Calculated properties

r²SCAN predicts that Pca2₁ HfO2 with 6.25% Ca on cation sites, compensated by vacancies on 3.12% of O sites (stress-free, one quasi-random Hf30Ca2O62 cell, uniform polarization reversal with the polar and spacer layers swapping roles) (remark: the same calculation in r2SCAN+rVV10 missed its lab check; real films switch at far lower fields) has an intrinsic coercive field from the path's steepest slope (forward) of 11.1 MV/cm and an intrinsic coercive field from the path's steepest slope (backward) of 6.2 MV/cm.
r2SCAN+rVV10 gives Pca2₁ ZrO2 with 3.12% Ca on cation sites, compensated by vacancies on 1.56% of O sites ((111) film at -3% biaxial strain, one quasi-random Zr31CaO63 cell, uniform polarization reversal with oxygen crossing the cation planes, through Pbcm) (remark: this method missed its lab check; real films switch at far lower fields) an intrinsic coercive field from the path's steepest slope (forward) of 12.2 MV/cm and an intrinsic coercive field from the path's steepest slope (backward) of 14.1 MV/cm.
r²SCAN predicts that polar Pca2₁ HfO2 with cation-site fractions of 12.5% Lu and 12.5% Nb (stress-free, one quasi-random Hf24Lu4Nb4O64 cell, uniform polarization reversal with oxygen crossing the cation planes, through Pbcm) (remark: the same calculation in r2SCAN+rVV10 missed its lab check; real films switch at far lower fields) has an intrinsic coercive field from the path's steepest slope (forward) of 17.7 MV/cm and an intrinsic coercive field from the path's steepest slope (backward) of 18.0 MV/cm.
r2SCAN+rVV10 predicts that wurtzite AlN with La on 8.33% of the cation sites ((0001) film at -1% biaxial strain, one quasi-random Al44La4N48 cell, uniform polarization reversal through the layered hexagonal structure) (remark: this method missed its lab check; real films switch at far lower fields) has an intrinsic coercive field from the path's steepest slope (forward) of 43.6 MV/cm and an intrinsic coercive field from the path's steepest slope (backward) of 42.2 MV/cm.